formula & space group & method & result & expt. \\
\hline
FeOCl·H2O & P21 & r²SCAN & maximum magnetic moment on an individual atom 3.50 μB; μ_0M_s 0.00 T; energy of the lowest non-ferromagnetic order relative to the ferromagnetic state -302 meV per magnetic atom & - \\
FeCo2 & I4/mmm & r²SCAN & V/N 11 A^3/atom & - \\
Zr$_{3}$Nb$_{2}$GaAl$_{3}$ & P6$_{3}$/mcm & GGA-PBEsol & V/N 18 A^3/atom & - \\
CsCeCdSe$_{3}$ & Cmcm & r²SCAN & modulus of elasticity in shear 13 GPa; elastic modulus (E) 32 GPa & - \\
KVTcO$_{5}$ & P2$_{1}$/m & r2SCAN+U & magnetic moment per atom 0.1 Bohr magnetons per atom & - \\
CsNiI$_{3}$ & Pm-3m & r2SCAN+rVV10 & ρ$_{calc}$ 5.51 g/cm3; ΔE vs. competing phases 73 meV atom⁻¹; cohesive energy 2.86 eV atom⁻¹ & - \\
Mo$_{5}$B$_{3}$ & I4/mcm & GGA-PBE & bulk modulus B$_{0}$ 296 GPa & - \\
ScPdIn & P-62m & r²SCAN & bulk modulus B$_{0}$ 105 GPa & - \\
CaGeN$_{2}$ & R-3m & GGA-PBE & V/N 12 A^3/atom & - \\
zavaritskite (BiOF) & P4/nmm & GGA-PBEsol & ρ$_{calc}$ 9.42 g/cm3 & density = 9.21 g/cm³ (zavaritskite, calculated from X-ray cell) \\
TmPt4Hg & F-43m & r²SCAN & enthalpy of formation -0.8 eV atom⁻¹ & - \\
MnRhIr2 & P4/mmm & GGA-PBE & maximum magnetic moment on an individual atom 2.54 μB; μ_0M_s 0.00 T; abs((N_↑ − N_↓)/(N_↑ + N_↓)) at E$_{F}$ 0.0 %; energy of the lowest non-ferromagnetic order relative to the ferromagnetic state -299 meV per magnetic atom & - \\
NaCdSb & Pnma & r2SCAN+rVV10 & enthalpy of formation -0.4 eV atom⁻¹ & - \\
Sr2NiRhO6 & C2/m & r2SCAN+U & V/N 13 A^3/atom & - \\
K$_{2}$CdAu$_{2}$(CN)$_{6}$ & C2/m & r²SCAN & enthalpy of formation 0.1 eV atom⁻¹ & - \\
Cu3TaTe4 & P-43m & r2SCAN+rVV10 & ρ$_{calc}$ 7.12 g/cm3; ΔE vs. competing phases -70 meV atom⁻¹; cohesive energy 4.14 eV atom⁻¹ & - \\